Calculated properties

r2SCAN+rVV10//rev-vdW-DF2 run on reaction Mo(CH3C(CH2)(CH3)N)((CH3)3CN)Cl2* → Mo((CH3)3CN)Cl2* + CH3C(CH2)(CH3)N* on Mo(110) (remark: this method puts whole depositions too far uphill; a bond is so stretched that an adsorbate may be little more than its pieces) finished: ΔE_rxn (species adsorbed separately) = -0.06 eV
ωB97M-V//r2SCAN+rVV10 run on clean GaAs(111)B-2×2, reaction Ga(CH3)3(g) → Ga(CH3)2* + CH3* (dissociative adsorption) at two atoms of one trimer (bare As and bare As), 1.66 nm² cell (remark: not checked against measurements; other bonds change too) finished: reaction energy ΔE, separated reactants → product = 0.19 eV
r2SCAN+rVV10//rev-vdW-DF2 run on O–H bond scission in adsorbed OH on Ru(0001) with an O precoverage of 11.8 × 10^14 cm⁻², lateral cell area: 1.02 nm² (remark: not checked against measurements) finished: ΔE_rxn (species adsorbed separately) = 0.34 eV
HSE06-D3(BJ)//r2SCAN+rVV10 run on a-Si3N4 with 4.3 NH2/nm² and 4.3 NH/nm², reaction [C4H11N]* + MoCl5 → [C4H11N]·MoCl5 at a full inhibitor layer of butylamine (bound by BuNH2 → C4H11N*; 1.7 per nm²), slab cell with a surface area of 1.16 nm² (remark: not checked against measurements; its edge-sharing tetrahedra may be unusually reactive; one patch of a glass that a learned potential made; the slab has a lower form) finished: E(separated products) − E(separated reactants) = -0.50 eV
RPBE//r2SCAN+rVV10 run on pristine (100) surface of TiN, reaction SiMe3(NEt2) → C7H18NSi* + H* (by C-H scission, on the surface's metal atoms; SiMe3(NEt2) = (diethylamino)trimethylsilane), slab cell with a surface area of 1.16 nm² (remark: not checked against measurements) finished: ΔE_rxn (separated reactants → adsorbed products, surface annealed) = 1.73 eV
optB88-vdW//rev-vdW-DF2 run on surface decomposition of C2H5* to CH3CH* + H* on the Si termination of NbSi2(10-12) (remark: not checked against measurements) finished: ΔE_rxn (species adsorbed separately) = 0.13 eV
optB88-vdW//r2SCAN+rVV10 run on a-SiO2 with a surface OH coverage of 4.1 per nm², reaction [C2H3O2]* + Ti(NMe2)4 → NMe2* + [C2H3O2]Ti(NMe2)3 (Ti(NMe2)4 = tetrakis(dimethylamido)titanium) at a full inhibitor layer of acetic acid (bound by AcOH + OH* → C2H3O2* + H2O; 3.4 per nm²), slab cell with a surface area of 1.45 nm² (remark: not checked against measurements; one patch of a glass that a learned potential made; the separated products may be too high; the slab has a lower form) finished: E(separated products) − E(separated reactants) = -0.62 eV
optB88-vdW//rev-vdW-DF2 run on the reaction CH3N(C)CH3* → N(CH3)2* + C* on Al/Rh-terminated RhAl(110) (remark: not checked against measurements) finished: ΔE_rxn (species adsorbed separately) = 1.29 eV
rev-vdW-DF2 run on the reaction N2H4* + F* → NH2NH* + HF* on Rh(111) (remark: not checked against measurements) finished: ΔE_rxn (species adsorbed separately) = -0.19 eV
rev-vdW-DF2//r2SCAN+rVV10 run on mono-H-terminated Si(111), one H per top-layer Si, etch step (*Si)GeBr3 → *SiBr + GeBr2(g) (GeBr2 leaving), A = 1.15 nm² per surface cell (remark: r2SCAN+rVV10 missed its lab check on desorption) finished: ΔE_r for forming the separated products = 0.51 eV, ΔE_des of the gaseous product = 0.34 eV
RPBE//rev-vdW-DF2 run on reaction Al(N(CH3)2)* + H* → Al* + HN(CH3)2* on Al-terminated RuAl(100) (remark: this method puts whole depositions too far uphill) finished: ΔE_rxn (species adsorbed separately) = 0.37 eV
optB88-vdW//rev-vdW-DF2 run on the reaction CH3N(CH)CH3* → CH3N(CH)CH2* + H* on Ir(111) (remark: not checked against measurements) finished: ΔE_rxn (species adsorbed separately) = -0.07 eV